Computed values

C18H32Cl2CoN12O4 [P-1] | r2SCAN+rVV10 | magnetisation: 0.053 T
CaMg2WO6 [R3] | DFT-r2SCAN | electron effective mass: 5.40 electron masses
Tl2ZnSnCl6 [P1] | r2SCAN+rVV10 | calculated least direct gap with spin-orbit coupling: 3.16 eV
Ti2InC MAX phase | DFT-r2SCAN | mean interband ε2 from 800 to 2500 nm: 24